Relaxed structures from a DFT study of interstitial H near the interface of pseudomorphic In0.5Ga0.5As on InP(001)

They can include metastable forms and reference structures, such as a clean host or a free molecule. Learned potentials proposed many of the starting structures, and made any amorphous part.

A periodic cell (As56Ga24HIn72P40, charge -1), relaxed in HSE06:
193
Lattice="11.8138 0 0 0 11.8138 0 0 0 35.5036" pbc="T T T"
As 10.288 1.57 0.745
As 1.532 4.342 0.747
As 7.448 4.343 0.738
As 1.534 10.258 0.738
As 7.442 10.252 0.75
As 4.381 1.572 0.76
As 4.377 7.473 0.753
As 10.289 7.477 0.76
In 0.003 0.002 2.182
In 5.91 0 2.189
Ga 2.954 2.961 2.223
Ga 8.863 2.956 2.215
In 0.007 5.907 2.188
In 5.915 5.905 2.18
Ga 2.952 8.868 2.215
Ga 8.861 8.864 2.223
As 1.598 1.462 3.675
As 7.508 1.463 3.674
As 10.218 4.449 3.675
As 4.314 4.452 3.675
As 1.601 7.372 3.675
As 7.504 7.367 3.676
As 4.31 10.355 3.676
As 10.219 10.358 3.675
In 0 2.954 5.125
In 5.908 2.955 5.125
In 0.001 8.862 5.125
In 5.906 8.86 5.125
Ga 2.954 0.002 5.152
Ga 8.862 0.003 5.152
Ga 2.957 5.912 5.152
Ga 8.862 5.908 5.152
As 4.324 1.48 6.611
As 10.23 1.48 6.612
As 1.586 4.431 6.609
As 7.492 4.43 6.611
As 4.324 7.387 6.614
As 10.23 7.386 6.611
As 1.585 10.337 6.611
As 7.492 10.337 6.61
In 0 0 8.087
In 5.907 0 8.086
Ga 2.953 2.954 8.07
Ga 8.86 2.954 8.072
In 0 5.907 8.085
In 5.907 5.906 8.087
Ga 2.953 8.861 8.072
Ga 8.86 8.861 8.07
As 1.592 1.484 9.548
As 7.498 1.483 9.548
As 4.315 4.423 9.548
As 10.222 4.423 9.548
As 1.591 7.39 9.548
As 7.498 7.391 9.548
As 4.315 10.33 9.548
As 10.221 10.33 9.548
Ga 2.952 -0.001 11.009
Ga 8.859 -0.001 11.009
In 5.905 2.952 11.027
In 11.812 2.952 11.026
Ga 2.952 5.906 11.009
Ga 8.859 5.906 11.009
In 5.906 8.859 11.026
In 11.812 8.859 11.027
As 4.321 1.46 12.485
As 10.228 1.46 12.485
As 1.583 4.444 12.485
As 7.49 4.444 12.485
As 4.321 7.367 12.484
As 10.227 7.367 12.485
As 1.583 10.351 12.486
As 7.49 10.351 12.485
Ga 2.951 2.95 13.928
Ga 8.858 2.951 13.928
Ga 2.951 8.857 13.928
Ga 8.858 8.858 13.928
In 5.904 5.905 13.987
In 11.81 5.904 13.987
In 5.904 11.811 13.988
In 11.811 11.812 13.987
As 1.594 1.505 15.422
As 7.501 1.505 15.421
As 4.306 4.396 15.42
As 10.214 4.396 15.422
As 1.594 7.412 15.42
As 7.5 7.413 15.422
As 4.307 10.302 15.422
As 10.213 10.303 15.421
In 5.904 2.951 16.929
In 11.811 2.951 16.931
Ga 2.947 5.901 16.859
Ga 8.855 5.903 16.859
In 5.905 8.859 16.933
In 11.811 8.857 16.929
Ga 2.949 11.808 16.86
Ga 8.856 11.81 16.86
As 4.364 1.376 18.344
As 10.27 1.376 18.347
As 7.443 4.521 18.349
As 4.362 7.282 18.342
As 10.27 7.284 18.344
As 1.535 10.43 18.349
As 1.536 4.522 18.352
As 7.446 10.432 18.352
In 2.949 2.942 19.914
In 8.856 2.946 19.916
In 2.948 8.851 19.91
In 8.863 8.856 19.915
In 5.902 0.002 19.96
In 5.897 5.902 19.956
In 11.802 5.902 19.959
In 11.807 11.81 19.961
P 1.465 1.49 21.405
P 7.372 1.498 21.408
P 4.433 4.396 21.397
P 10.335 4.403 21.405
P 1.458 7.402 21.398
P 7.373 7.398 21.39
P 4.43 10.312 21.391
P 10.343 10.31 21.409
In 11.808 2.948 22.907
In 5.916 2.967 22.921
In 2.941 5.894 22.852
In 8.832 5.889 22.871
In 0.015 8.87 22.922
In 5.902 8.856 22.888
In 2.934 11.785 22.872
In 8.855 11.808 22.871
P 4.422 1.452 24.324
P 4.418 7.367 24.303
P 10.315 7.373 24.324
P 10.327 1.464 24.355
P 1.475 4.431 24.356
P 7.358 4.466 24.384
P 1.514 10.31 24.386
P 7.38 10.335 24.351
In 5.901 0.006 25.828
In 2.941 2.906 25.817
In 8.843 2.959 25.821
In 11.766 5.894 25.817
In 8.866 8.854 25.828
In 0.007 11.795 25.821
In 5.824 5.959 25.909
In 3.011 8.772 25.913
P 1.452 1.47 27.306
P 7.394 1.462 27.298
P 4.453 4.312 27.277
P 10.332 4.407 27.306
H 4.348 7.307 27.348
P 1.355 7.406 27.278
P 7.419 7.377 27.306
P 10.323 10.35 27.298
P 4.425 10.376 27.306
In 3.19 6.146 28.533
In 5.842 8.797 28.728
In 2.946 0.015 28.78
In 8.86 0.001 28.787
In 5.915 2.908 28.787
In 0.052 3.005 28.804
In 8.874 5.9 28.78
In 11.766 8.87 28.788
P 1.596 4.537 30.136
P 10.35 1.502 30.238
P 7.384 4.418 30.25
P 7.37 10.31 30.219
P 4.418 1.476 30.274
P 10.325 7.382 30.274
P 1.476 10.325 30.25
P 4.45 7.419 30.359
In 0.058 5.879 31.649
In 0.003 0.011 31.696
In 2.925 3.01 31.684
In 8.871 2.957 31.732
In 5.922 5.896 31.738
In 8.843 8.872 31.728
In 5.919 11.796 31.692
In 2.942 8.877 31.777
P 1.482 1.478 33.178
P 7.382 1.455 33.191
P 4.431 4.44 33.207
P 10.366 4.463 33.177
P 1.458 7.358 33.208
P 7.394 7.367 33.217
P 4.441 10.376 33.218
P 10.342 10.363 33.191
In 5.909 2.947 34.641
In 0.003 2.957 34.63
In 5.907 8.861 34.649
In 11.806 8.864 34.642
In 2.955 0.028 34.687
In 8.864 0.004 34.687
In 2.956 5.911 34.689
In 8.888 5.909 34.686

A periodic cell (As112Ga48HIn144P80, charge +1), relaxed in HSE06:
385
Lattice="11.8138 11.8138 0 -11.8138 11.8138 0 0 0 35.5036" pbc="T T T"
As -1.54 1.569 0.751
As 1.535 4.334 0.757
As -7.445 7.474 0.752
As -1.538 7.472 0.755
As 4.375 7.474 0.757
As -4.371 10.242 0.754
As 1.538 10.247 0.755
As 7.442 10.25 0.751
As -7.44 13.377 0.756
As -1.532 13.379 0.754
As 4.372 13.384 0.751
As -4.367 16.149 0.757
As 1.536 16.154 0.752
As 7.438 16.152 0.75
As -1.526 19.292 0.758
As 1.529 22.05 0.759
In -0.002 0.002 2.187
Ga -2.957 2.955 2.237
In -5.909 5.908 2.188
In 0 5.907 2.191
Ga -2.955 8.859 2.242
Ga 2.953 8.859 2.242
Ga 8.86 8.861 2.236
In -5.904 11.81 2.192
In 0.001 11.813 2.192
In 5.906 11.816 2.189
Ga -8.858 14.762 2.242
Ga -2.95 14.762 2.242
Ga 2.952 14.768 2.238
In -5.903 17.717 2.192
In 0.005 17.72 2.193
Ga 2.953 20.669 2.242
As -1.599 4.453 3.677
As 4.311 4.451 3.679
As -4.311 7.359 3.679
As 1.598 7.359 3.68
As -7.505 10.358 3.679
As -1.596 10.358 3.68
As 4.31 10.36 3.678
As 10.215 10.362 3.676
As -10.218 13.266 3.679
As -4.307 13.264 3.681
As 1.598 13.268 3.679
As 7.502 13.269 3.678
As -1.596 16.266 3.679
As 4.308 16.267 3.677
As -4.308 19.175 3.678
As 1.598 19.173 3.684
In -0.001 2.953 5.125
In -5.908 8.859 5.127
In 0.001 8.858 5.128
In 5.907 8.86 5.125
In -5.905 14.764 5.127
In 0 14.767 5.128
In 5.905 14.768 5.125
In -0.002 20.676 5.125
Ga -2.954 5.906 5.168
Ga 2.954 5.905 5.169
Ga -8.862 11.811 5.168
Ga -2.952 11.81 5.17
Ga 2.953 11.813 5.168
Ga 8.858 11.815 5.165
Ga -2.953 17.72 5.167
Ga 2.953 17.719 5.17
As -4.324 4.422 6.613
As 1.584 4.421 6.613
As -1.584 7.389 6.613
As 4.323 7.39 6.613
As -10.231 10.329 6.614
As -4.323 10.327 6.614
As 1.585 10.328 6.614
As 7.49 10.33 6.611
As -7.492 13.296 6.613
As -1.583 13.296 6.614
As 4.322 13.298 6.613
As 10.228 13.298 6.611
As -4.322 16.235 6.612
As 1.584 16.235 6.615
As -1.585 19.206 6.613
As 4.322 19.204 6.615
In -0.002 0.001 8.081
Ga -2.954 2.953 8.081
Ga 2.953 2.952 8.082
In -5.907 5.907 8.082
In 0 5.905 8.082
In 5.907 5.905 8.082
Ga -8.862 8.86 8.083
Ga -2.953 8.858 8.083
Ga 2.954 8.859 8.082
Ga 8.859 8.861 8.081
In -5.907 11.812 8.082
In 0.001 11.812 8.083
In 5.906 11.814 8.081
Ga -2.953 14.766 8.082
Ga 2.953 14.766 8.083
In -0.001 17.721 8.082
As -1.592 4.429 9.548
As 4.315 4.429 9.548
As -4.315 7.383 9.55
As 1.592 7.382 9.549
As -7.499 10.336 9.549
As -1.591 10.335 9.549
As 4.315 10.337 9.548
As 10.22 10.338 9.547
As -10.223 13.29 9.548
As -4.316 13.289 9.548
As 1.591 13.289 9.549
As 7.498 13.29 9.548
As -1.592 16.244 9.548
As 4.315 16.244 9.548
As -4.316 19.198 9.547
As 1.59 19.197 9.549
In 0 2.953 11.016
Ga -2.953 5.906 11.016
Ga 2.954 5.906 11.016
In -5.907 8.86 11.016
In 0.001 8.859 11.017
In 5.906 8.86 11.016
Ga -8.861 11.814 11.015
Ga -2.953 11.813 11.015
Ga 2.953 11.813 11.016
Ga 8.859 11.814 11.016
In -5.907 14.766 11.016
In -0.001 14.767 11.016
In 5.907 14.767 11.016
Ga -2.955 17.721 11.014
Ga 2.953 17.72 11.015
In -0.002 20.675 11.015
As -4.323 4.437 12.484
As 1.584 4.437 12.484
As -1.584 7.375 12.484
As 4.323 7.375 12.484
As -10.231 10.345 12.482
As -4.323 10.344 12.484
As 1.584 10.344 12.484
As 7.49 10.344 12.483
As -7.492 13.282 12.483
As -1.585 13.282 12.484
As 4.322 13.283 12.483
As 10.229 13.282 12.483
As -4.323 16.251 12.483
As 1.584 16.251 12.483
As -1.586 19.19 12.482
As 4.323 19.189 12.483
Ga -2.954 2.953 13.93
Ga 2.953 2.953 13.931
Ga -8.861 8.861 13.927
Ga -2.953 8.86 13.93
Ga 2.953 8.86 13.93
Ga 8.86 8.86 13.93
Ga -2.954 14.768 13.929
Ga 2.953 14.768 13.929
In 0 0 13.972
In -5.907 5.907 13.972
In 0 5.906 13.972
In 5.907 5.906 13.972
In -5.907 11.814 13.971
In 0 11.814 13.972
In 5.906 11.813 13.971
In -0.002 17.721 13.969
As -1.598 4.407 15.419
As 4.309 4.407 15.419
As -4.31 7.407 15.418
As 1.596 7.407 15.418
As -7.505 10.314 15.417
As -1.598 10.315 15.419
As 4.309 10.314 15.419
As 10.216 10.313 15.417
As -10.216 13.313 15.419
As -4.31 13.314 15.417
As 1.597 13.314 15.418
As 7.504 13.313 15.416
As -1.598 16.221 15.417
As 4.309 16.221 15.418
As -4.31 19.22 15.418
As 1.596 19.222 15.414
In -0.001 2.953 16.907
Ga -2.955 5.907 16.858
Ga 2.952 5.908 16.857
In -5.908 8.861 16.907
In -0.001 8.861 16.908
In 5.907 8.861 16.907
Ga -8.86 11.813 16.859
Ga -2.955 11.815 16.858
Ga 2.953 11.816 16.858
Ga 8.86 11.814 16.857
In -5.907 14.767 16.907
In -0.001 14.769 16.907
In 5.908 14.767 16.907
Ga -2.953 17.72 16.859
Ga 2.951 17.723 16.853
In 0 20.674 16.906
As -4.373 4.522 18.343
As 1.534 4.523 18.342
As -1.538 7.294 18.343
As 4.37 7.293 18.342
As -10.279 10.427 18.342
As -4.376 10.433 18.342
As 1.533 10.432 18.343
As 7.442 10.429 18.341
As -7.442 13.199 18.343
As -1.538 13.203 18.342
As 4.372 13.201 18.343
As 10.278 13.198 18.342
As -4.372 16.335 18.343
As 1.532 16.342 18.339
As -1.534 19.106 18.342
As 4.367 19.108 18.339
In 2.952 2.953 19.893
In -0.004 5.906 19.94
In 5.907 5.909 19.94
In -8.862 8.861 19.897
In -2.959 8.864 19.892
In 2.954 8.865 19.893
In 8.863 8.862 19.893
In -5.908 11.816 19.946
In -0.003 11.82 19.94
In 5.909 11.815 19.941
In 11.812 11.812 19.94
In -2.955 14.769 19.899
In 2.955 14.778 19.888
In 8.859 14.766 19.894
In 0 17.723 19.945
In 5.897 17.72 19.936
P 1.47 1.496 21.394
P -1.475 4.41 21.397
P -4.453 7.412 21.385
P 1.468 7.408 21.394
P 7.38 7.405 21.393
P -7.381 10.319 21.399
P -1.48 10.325 21.393
P 4.435 10.32 21.397
P -4.439 13.316 21.402
P 1.465 13.33 21.384
P 7.377 13.313 21.398
P -7.379 16.225 21.395
P -1.473 16.227 21.399
P 4.435 16.224 21.4
P 1.472 19.219 21.399
P -1.47 22.129 21.398
In -2.982 5.906 22.826
In 2.951 5.91 22.839
In 2.956 11.844 22.825
In 8.86 11.815 22.848
In -0.006 2.945 22.878
In -5.915 8.861 22.889
In -0.008 8.868 22.871
In 5.916 8.866 22.878
In -8.863 11.814 22.851
In -2.958 11.819 22.855
In -5.911 14.772 22.888
In 0 14.776 22.889
In 5.906 14.769 22.889
In -2.953 17.724 22.851
In 2.953 17.722 22.854
In 0.001 20.674 22.887
P -4.427 4.439 24.348
P 1.483 4.434 24.339
P -1.523 7.394 24.31
P 4.428 7.376 24.339
P -10.331 10.343 24.346
P 7.389 10.345 24.347
P -4.435 10.351 24.344
P 1.464 10.388 24.308
P -7.393 13.29 24.348
P -1.488 13.295 24.344
P 4.424 13.286 24.348
P 10.331 13.283 24.347
P -4.431 16.257 24.348
P 1.482 16.254 24.35
P -1.48 19.19 24.346
P 4.423 19.192 24.35
In -0.088 5.864 25.732
In 2.996 8.953 25.728
In 2.925 2.93 25.816
In 5.93 5.936 25.817
In -2.976 8.865 25.818
In -5.919 11.81 25.819
In -0.004 11.838 25.818
In 5.914 11.822 25.816
In -2.949 14.78 25.818
In 2.955 14.772 25.82
In 8.852 14.761 25.815
In 0.002 17.724 25.822
In 5.902 17.72 25.82
In -2.943 20.681 25.811
In 2.951 20.673 25.821
In -0.007 23.618 25.812
P 1.255 7.607 27.072
P -1.481 4.427 27.3
P -4.436 7.384 27.298
P -7.383 10.334 27.299
P 4.435 10.343 27.3
P 10.338 10.338 27.299
P -1.505 10.368 27.28
P -10.337 13.27 27.299
P -4.418 13.278 27.28
P 1.476 13.295 27.298
P 7.381 13.293 27.3
P -7.333 16.195 27.271
P -1.471 16.245 27.299
P 4.429 16.247 27.298
P -4.41 19.197 27.299
P 1.475 19.198 27.298
H 2.088 6.787 27.875
In -0.006 2.927 28.747
In 5.934 8.865 28.747
In -2.965 5.908 28.771
In -5.909 8.859 28.776
In -0.082 8.943 28.82
In -8.855 11.801 28.781
In -2.962 11.823 28.785
In 2.953 11.824 28.771
In 8.86 11.814 28.77
In -5.856 14.717 28.784
In 0.002 14.77 28.776
In 5.903 14.771 28.77
In -2.939 17.715 28.78
In 2.952 17.723 28.773
In 0.002 20.673 28.77
In 3.318 5.541 29.15
P -1.484 1.486 30.247
P -7.391 7.392 30.247
P -4.424 10.326 30.25
P 7.386 10.331 30.247
P -1.477 13.297 30.25
P 4.423 13.301 30.246
P 1.482 16.239 30.247
P 7.385 16.239 30.246
P -1.478 19.206 30.249
P 1.481 22.141 30.249
P 1.452 4.363 30.309
P -1.488 7.385 30.253
P 4.483 7.419 30.305
P 1.489 10.335 30.253
P -7.384 13.291 30.254
P -4.416 16.232 30.253
In -5.911 5.909 31.705
In -0.005 5.931 31.735
In -8.861 8.858 31.744
In -5.901 11.804 31.715
In 0.001 11.82 31.717
In 5.904 11.819 31.701
In 11.811 11.808 31.7
In 2.951 14.771 31.742
In 8.855 14.77 31.738
In 0.002 17.721 31.707
In -2.947 20.678 31.737
In -2.96 8.86 31.755
In 2.931 8.865 31.774
In -8.851 14.705 31.806
In -2.943 14.761 31.753
In -5.845 17.712 31.766
P -1.473 4.45 33.197
P 4.443 4.444 33.206
P -4.439 7.359 33.201
P 1.474 7.36 33.222
P -7.378 10.353 33.201
P -1.469 10.356 33.2
P 4.438 10.36 33.197
P 10.341 10.361 33.197
P -10.356 13.239 33.228
P -4.432 13.265 33.201
P 1.474 13.272 33.201
P 7.375 13.272 33.194
P -1.465 16.265 33.202
P 4.434 16.267 33.196
P -4.406 19.19 33.228
P 1.471 19.176 33.198
In -0.001 20.674 34.649
In -0.005 2.957 34.661
In -2.957 5.906 34.703
In 2.963 5.897 34.717
In -5.907 8.858 34.658
In -0.007 8.867 34.669
In 5.904 8.865 34.662
In -8.854 11.794 34.72
In -2.951 11.811 34.706
In 2.954 11.816 34.704
In 8.857 11.817 34.697
In -5.897 14.757 34.665
In 0.002 14.766 34.658
In 5.903 14.77 34.651
In -2.934 17.713 34.72
In 2.952 17.721 34.7

A periodic cell (As112Ga48HIn144P80, net moment 1 μB), relaxed in HSE06:
385
Lattice="11.8138 11.8138 0 -11.8138 11.8138 0 0 0 35.5036" pbc="T T T"
As 1.535 4.338 0.749
As -1.537 7.476 0.749
As 4.372 7.476 0.749
As -4.373 10.246 0.75
As 1.535 10.247 0.749
As -7.442 13.382 0.75
As -1.536 13.383 0.75
As -4.371 16.152 0.75
As -1.537 1.567 0.751
As -7.446 7.475 0.754
As 7.443 10.246 0.751
As 4.372 13.385 0.752
As 1.535 16.155 0.754
As 7.439 16.151 0.752
As -1.533 19.291 0.752
As 1.533 22.057 0.752
In -0.001 0 2.184
Ga -2.955 2.953 2.234
Ga 2.953 2.953 2.232
In -5.909 5.907 2.185
In -0.001 5.907 2.182
In 5.907 5.907 2.182
Ga -2.955 8.861 2.233
Ga 2.953 8.861 2.232
Ga 8.861 8.861 2.234
In -5.907 11.814 2.183
In -0.001 11.815 2.183
In 5.907 11.815 2.184
Ga -2.954 14.767 2.233
Ga 2.953 14.769 2.236
In 0 17.723 2.187
Ga 2.951 20.674 2.237
As -1.598 4.454 3.675
As 4.309 4.454 3.675
As -4.31 7.36 3.676
As 1.597 7.36 3.674
As -7.505 10.361 3.677
As -1.598 10.361 3.675
As 4.309 10.361 3.675
As 10.216 10.361 3.678
As -10.217 13.267 3.675
As -4.31 13.267 3.676
As 1.597 13.268 3.676
As 7.504 13.267 3.677
As -1.598 16.268 3.676
As 4.309 16.268 3.679
As -4.31 19.174 3.676
As 1.596 19.175 3.681
In 0 2.954 5.121
In -5.907 8.861 5.122
In 0 8.861 5.12
In 5.906 8.861 5.121
In -5.908 14.768 5.121
In -0.001 14.768 5.122
In 5.907 14.767 5.123
In -0.001 20.675 5.125
Ga -2.954 5.907 5.163
Ga 2.953 5.907 5.162
Ga -8.861 11.815 5.164
Ga -2.954 11.814 5.163
Ga 2.953 11.814 5.163
Ga 8.86 11.814 5.165
Ga -2.954 17.721 5.164
Ga 2.953 17.721 5.167
As -4.323 4.423 6.612
As 1.584 4.423 6.611
As -1.584 7.392 6.61
As 4.322 7.392 6.611
As -10.23 10.33 6.613
As -4.323 10.329 6.611
As 1.584 10.329 6.61
As 7.49 10.329 6.612
As -7.492 13.299 6.611
As -1.585 13.299 6.611
As 4.322 13.298 6.612
As 10.229 13.299 6.612
As -4.324 16.236 6.612
As 1.583 16.236 6.613
As -1.586 19.205 6.613
As 4.323 19.206 6.613
In -0.001 0.001 8.08
Ga -2.954 2.954 8.08
Ga 2.953 2.954 8.08
In -5.907 5.907 8.08
In 0 5.907 8.079
In 5.906 5.907 8.079
Ga -8.861 8.861 8.081
Ga -2.953 8.861 8.079
Ga 2.953 8.86 8.079
Ga 8.859 8.861 8.081
In -5.907 11.814 8.079
In 0 11.813 8.078
In 5.906 11.814 8.08
Ga -2.954 14.767 8.08
Ga 2.953 14.767 8.08
In -0.001 17.721 8.08
As -1.591 4.431 9.548
As 4.315 4.431 9.548
As -4.315 7.384 9.547
As 1.591 7.384 9.548
As -7.498 10.338 9.548
As -1.592 10.337 9.547
As 4.314 10.337 9.548
As 10.222 10.337 9.548
As -10.222 13.292 9.548
As -4.316 13.291 9.548
As 1.591 13.29 9.547
As 7.498 13.291 9.548
As -1.593 16.244 9.548
As 4.315 16.244 9.547
As -4.317 19.197 9.548
As 1.591 19.198 9.548
In 0 2.954 11.016
Ga -2.953 5.908 11.015
Ga 2.953 5.907 11.016
In -5.906 8.861 11.014
In 0 8.861 11.016
In 5.906 8.86 11.016
Ga -8.86 11.815 11.015
Ga -2.953 11.814 11.015
Ga 2.953 11.813 11.015
Ga 8.86 11.814 11.015
In -5.907 14.768 11.016
In -0.001 14.766 11.014
In 5.907 14.767 11.016
Ga -2.955 17.72 11.015
Ga 2.953 17.721 11.014
In 0 20.674 11.016
As -4.323 4.439 12.484
As 1.584 4.439 12.485
As -1.584 7.376 12.485
As 4.322 7.376 12.485
As -10.23 10.346 12.483
As -4.322 10.345 12.483
As 1.584 10.345 12.485
As 7.49 10.345 12.483
As -7.491 13.283 12.484
As -1.584 13.282 12.483
As 4.322 13.282 12.484
As 10.23 13.283 12.484
As -4.323 16.252 12.484
As 1.584 16.251 12.482
As -1.585 19.189 12.483
As 4.324 19.19 12.482
Ga -2.953 2.955 13.931
Ga 2.953 2.954 13.932
Ga -8.858 8.861 13.928
Ga -2.953 8.861 13.932
Ga 2.953 8.86 13.933
Ga 8.859 8.86 13.931
Ga -2.954 14.767 13.931
Ga 2.952 14.767 13.931
In 0 0.001 13.973
In -5.907 5.908 13.973
In 0 5.907 13.975
In 5.906 5.907 13.975
In -5.906 11.814 13.973
In -0.001 11.814 13.974
In 5.906 11.813 13.973
In -0.001 17.719 13.971
As -1.597 4.407 15.421
As 4.309 4.407 15.421
As -4.31 7.408 15.42
As 1.597 7.407 15.421
As -7.503 10.314 15.418
As -1.597 10.314 15.421
As 4.309 10.314 15.421
As 10.216 10.314 15.417
As -10.217 13.314 15.42
As -4.309 13.313 15.418
As 1.596 13.314 15.42
As 7.503 13.314 15.417
As -1.597 16.219 15.418
As 4.309 16.221 15.417
As -4.31 19.221 15.42
As 1.599 19.219 15.412
In 0 2.954 16.913
Ga -2.954 5.908 16.863
Ga 2.953 5.907 16.864
In -5.907 8.861 16.913
In 0 8.861 16.914
In 5.907 8.86 16.913
Ga -8.859 11.814 16.861
Ga -2.954 11.814 16.863
Ga 2.953 11.814 16.863
Ga 8.86 11.815 16.859
In -5.906 14.766 16.911
In -0.001 14.767 16.913
In 5.906 14.768 16.908
Ga -2.954 17.72 16.861
Ga 2.952 17.722 16.858
In 0.003 20.671 16.902
As -4.374 4.522 18.343
As 1.535 4.522 18.348
As -1.536 7.292 18.347
As 4.371 7.292 18.348
As -10.277 10.422 18.337
As -4.372 10.43 18.347
As 1.535 10.429 18.347
As 7.443 10.43 18.343
As -7.441 13.198 18.345
As -1.536 13.199 18.347
As 4.372 13.201 18.343
As 10.277 13.198 18.343
As -4.372 16.334 18.345
As 1.534 16.338 18.343
As -1.528 19.104 18.337
As 4.369 19.107 18.343
In 5.907 5.904 19.949
In -8.862 8.86 19.903
In -2.953 8.862 19.903
In 2.955 8.863 19.904
In -0.002 11.814 19.95
In 5.908 11.817 19.945
In -8.858 14.767 19.902
In -2.954 14.768 19.904
In 2.954 14.772 19.898
In 8.857 14.767 19.899
In 0 17.722 19.95
In 5.902 17.72 19.945
In -2.942 20.675 19.89
In -0.001 23.616 19.937
In -0.002 5.906 19.951
In -5.908 11.814 19.951
P 1.475 1.479 21.382
P -1.475 4.405 21.398
P -4.443 7.407 21.395
P 1.471 7.405 21.402
P 7.397 7.401 21.382
P -7.379 10.315 21.401
P -1.472 10.317 21.404
P 4.44 10.32 21.398
P -4.438 13.313 21.403
P 1.469 13.319 21.394
P 7.377 13.312 21.401
P -7.379 16.224 21.404
P -1.47 16.224 21.401
P 4.434 16.224 21.401
P 1.47 19.219 21.403
P -1.47 22.128 21.399
In -2.967 5.904 22.846
In 2.957 11.828 22.846
In -0.001 2.925 22.866
In 2.951 5.91 22.865
In -5.91 8.86 22.895
In 0.002 8.858 22.894
In 5.936 8.861 22.866
In -8.86 11.813 22.86
In -2.955 11.816 22.86
In 8.861 11.813 22.857
In -5.908 14.769 22.898
In 0.001 14.77 22.895
In 5.906 14.769 22.893
In -2.952 17.72 22.86
In 2.952 17.722 22.86
In -0.001 20.675 22.897
P 1.465 4.404 24.317
P -1.511 7.391 24.338
P 4.459 7.393 24.317
P -4.432 10.348 24.348
P 7.391 10.346 24.348
P 1.467 10.374 24.337
P -1.485 13.291 24.348
P 10.33 13.282 24.348
P -4.428 4.438 24.351
P -10.333 10.345 24.352
P -7.393 13.287 24.352
P 4.425 13.287 24.351
P -4.429 16.255 24.352
P 1.481 16.253 24.352
P -1.483 19.191 24.352
P 4.423 19.191 24.352
In -0.002 0.001 25.825
In 2.949 2.96 25.828
In -0.092 5.839 25.756
In -5.909 5.909 25.827
In 5.901 5.911 25.828
In -8.861 8.862 25.827
In -2.966 8.875 25.833
In 8.86 8.863 25.825
In 3.023 8.954 25.754
In -5.911 11.817 25.825
In -0.014 11.826 25.834
In 5.915 11.824 25.822
In -2.957 14.771 25.824
In 2.952 14.769 25.826
In 8.851 14.76 25.821
In -0.002 17.722 25.827
H 2.629 6.233 26.147
P 1.789 7.072 26.988
P 1.475 1.477 27.3
P -1.503 4.42 27.316
P -4.436 7.386 27.301
P 7.383 7.384 27.299
P -7.384 10.339 27.3
P -1.471 10.333 27.298
P 10.338 10.338 27.3
P 4.442 10.365 27.315
P -4.418 13.277 27.295
P 1.473 13.295 27.301
P 7.382 13.291 27.304
P -7.351 16.212 27.314
P -1.478 16.245 27.3
P 4.43 16.245 27.3
P 1.475 19.198 27.3
In 0.037 8.821 28.741
In 0.002 2.951 28.771
In -2.966 5.917 28.79
In -5.909 8.863 28.776
In 5.909 8.858 28.771
In -8.86 11.815 28.776
In -2.944 11.804 28.774
In 2.944 11.826 28.789
In 8.861 11.813 28.776
In -5.881 14.741 28.775
In -0.003 14.769 28.776
In 5.904 14.77 28.774
In -2.954 17.72 28.776
In 2.952 17.722 28.775
In 0 20.675 28.773
In 3.023 5.837 28.868
P -1.483 1.486 30.248
P -7.391 7.392 30.248
P -10.333 10.331 30.248
P -4.423 10.328 30.249
P 7.386 10.33 30.248
P -1.48 13.295 30.249
P 1.481 16.238 30.248
P -1.482 19.205 30.248
P 1.467 4.41 30.277
P -1.486 7.391 30.252
P 4.439 7.405 30.277
P 1.483 10.331 30.251
P -7.386 13.294 30.252
P 4.425 13.304 30.253
P -4.421 16.233 30.252
P 7.382 16.237 30.253
In -0.001 0 31.702
In -2.956 2.955 31.741
In -0.015 5.915 31.715
In -8.862 8.861 31.741
In -2.957 8.856 31.745
In 8.861 8.861 31.739
In -5.905 11.809 31.705
In 0.004 11.815 31.706
In 5.905 11.816 31.704
In -2.949 14.765 31.742
In 2.951 14.771 31.744
In -5.894 17.717 31.716
In -0.001 17.722 31.703
In 5.902 17.723 31.707
In 2.946 8.875 31.753
In -8.857 14.754 31.754
P -1.476 4.449 33.204
P 4.437 4.45 33.2
P -4.444 7.361 33.205
P 1.469 7.364 33.201
P -7.378 10.356 33.199
P -1.471 10.358 33.196
P 4.439 10.364 33.205
P 10.342 10.359 33.197
P -10.345 13.262 33.204
P -4.435 13.268 33.197
P 1.471 13.274 33.203
P 7.377 13.27 33.198
P -1.469 16.266 33.199
P 4.433 16.267 33.201
P -4.429 19.178 33.204
P 1.47 19.177 33.197
In 5.905 14.768 34.65
In -0.001 20.675 34.649
In -0.001 2.952 34.652
In -2.959 5.907 34.7
In 2.953 5.907 34.696
In -5.912 8.859 34.655
In -0.003 8.863 34.65
In 5.908 8.861 34.652
In -8.86 11.809 34.7
In -2.952 11.813 34.696
In 2.953 11.819 34.699
In 8.859 11.814 34.696
In -5.905 14.765 34.65
In 0.001 14.771 34.654
In -2.949 17.72 34.7
In 2.951 17.723 34.699
